Calculated properties

LiCe2N3 (Immm)
functional: HSE
theoretical direct band gap: 1.16 eV

rhombohedral HgSrO2 (R-3m)
functional: r2SCAN+rVV10
theoretical direct band gap: 3.22 eV

monoclinic AgLiAs2Te4 (C2/m)
functional: r2SCAN+rVV10
theoretical direct band gap: 0.63 eV

cubic perovskite PbCsCl3
functional: HSE
theoretical direct band gap: 2.65 eV